We ran TPSS on BaCl2F2Sr (Imma, orthorhombic) (+0.75% uniaxial strain along [001]) and found that its computed electronic band gap is 5.91 eV.

When H2NaO2Rb (Pm, monoclinic) is calculated with SevenNet-0 (machine-learned potential), the lowest zone-center optical phonon frequency (negative if imaginary) is 71.16 cm⁻¹.